AlF on the Al-terminated (110) surface of D0₂₃ ZrAl₃ by r2SCAN+rVV10//rev-vdW-DF2 (remark: the same calculation in rev-vdW-DF2 missed its lab check on binding energies) → ΔG_ads (harmonic approximation, 200 °C, 10 Pa) -1.01 eV, ΔG_ads (harmonic approximation, 300 °C, 10 Pa) -0.79 eV, ΔG_ads (harmonic approximation, 400 °C, 10 Pa) -0.57 eV
gaseous WHCl, name: chlorohydridotungsten by binary-encounter-Bethe (BEB) theory on Hartree-Fock orbitals with an ωB97M-V threshold (remark: not checked against measurements) → total ionization cross section at an incident electron energy of 10 eV 0.167 Å², total ionization cross section at an incident electron energy of 12 eV 0.650 Å², total ionization cross section at an incident electron energy of 15 eV 2.11 Å²
cubic yttrium oxide, Al–vacancy defect pair (Al_Y–Va_O), charge -1, spin 1/2, on the Y site with 6 O at a mean 2.28 Å, about C1 symmetry, nucleus: Al with 2 O at 1.80 to 1.81 Å, part of the defect, 3.31 Å from the atom with the most spin by PBEsol on HSE06 geometries → ²⁷Al quadrupolar coupling constant 19.7 MHz, atomic spin population (Voronoi partitioning) 0.120 electrons
HfZrO₄ (HZO) [P2₁, monoclinic], Er at the Hf position, ordered phase of the alloy by r2SCAN with HSE06 band edges + a polaron self-interaction correction (remark: a charge may not be stable; such peaks were too low in GaN; this method missed its lab check on levels) → free-to-bound emission peak (radiative electron capture, initial q = 0) 3.77 eV
Al7BN8 [Cm], interstitial Ta, an ordered alloy by DD-RSH-CAM (remark: a lower state may be missing; this method missed its lab check) → maximum stable charge state, q_max 5 e
H loss from adsorbed N₂H₄ to give NH₂NH* and H* on Ir(111) after preadsorption of 1.9 C5H5 per nm², 1.61 nm² surface supercell by harmonic transition-state theory on r2SCAN+rVV10//rev-vdW-DF2 (remark: the same calculation in rev-vdW-DF2 missed its lab check on clean surfaces' barriers; the layer has a lower arrangement that the search missed) → log10 of the forward rate constant in s⁻¹ at 200 °C 5.2, log10 of the forward rate constant in s⁻¹ at 300 °C 6.3, log10 of the forward rate constant in s⁻¹ at 400 °C 7.2, log10 of the reverse rate constant in s⁻¹ at 300 °C, per site at unit coverages 3.5
CO adsorbed on fluorinated rutile GeO2(110), with 5.6 terminal F and 5.6 bridging F per nm², coverage 0.93 per nm², intact by r2SCAN+rVV10 → E_def(surface) 0.00 eV, adsorbate deformation energy 0.00 eV, interaction energy between the distorted adsorbate and distorted surface -0.17 eV, Ec^nl contribution to E_ads -0.09 eV, zero-point energy change upon adsorption (ΔZPE) 0.02 eV, highest harmonic vibrational frequency of the adsorbate 2204 cm⁻¹
amorphous ternary oxide containing gallium and zinc in a mole ratio of 1 to 2, O atom (bonded to 1 Ga and 3 Zn at 1.87 to 2.15 Å) (the higher in coupling of 2 such), no defects, quench #5 by HSE06 on r2SCAN geometries (remark: such values missed their lab check; a learned potential made the glass) → oxygen-17 quadrupolar coupling C_Q 2.31 MHz